Computed values

crystal	functional	area-specific resistance (ASR) [fΩ m²]
a Σ3(111) grain boundary in Cu with its roomy atom taken out and S for its tight atom, in a 3-fold cell	LDA (SIESTA, on a learned potential's structure, single-ζ)	0.919
C-decorated (112̄1) grain boundary of Ru (interstitial site no. 1)	LDA (CP2K, on a learned potential's structure, mesh ang: 28, transmission mesh ang: 130)	0.652
Cu Σ11(113) GB + V_Cu (tight site, 2× cell)	r²SCAN (CP2K, on a learned potential's structure, mesh ang: 28, transmission mesh ang: 130)	0.215
Σ9(114) CSL boundary in molybdenum in its second atomic arrangement	r²SCAN (CP2K, on a learned potential's structure, mesh ang: 28, transmission mesh ang: 130)	0.951
Σ = 9 (114) CSL boundary in molybdenum (second configuration) doped interstitially with S at site 3	LDA (CP2K, on a learned potential's structure)	1.195
copper Σ5(100) twist boundary with interstitial oxygen at site 2	r²SCAN (our DFT code, on a learned potential's structure, mesh ang: 28, transmission mesh ang: 130)	0.51
Σ = 13 (510) copper grain boundary with C inserted into interstice 3	r²SCAN (CP2K, on a learned potential's structure, mesh ang: 28, transmission mesh ang: 130)	0.408
a (21-30) grain boundary in Ru, second form	r²SCAN (CP2K, on a learned potential's structure, mesh ang: 28, transmission mesh ang: 130)	1.043